Computed values

At the r²SCAN level, Be substituting for N in CN (Pnnm) (12.5% Be) shows a unit-cell edge length a of 3.826 Å, a cell length b of 5.407 Å, a c-axis length of 2.422 Å, an average of the 3 shortest interatomic distances from the doping site of 1.697 Å and a ΔV_atom/V_atom of 1.703 %.
At the r²SCAN level, InBiTe2 (R-3m) shows a unit-cell edge length a of 4.550 Å, a c-axis length of 22.58 Å, a density of 7.127 g/cc, an average nearest-neighbor distance ⟨dNN⟩ of 3.209 Å and a minimum nearest-neighbour distance of 3.187 Å.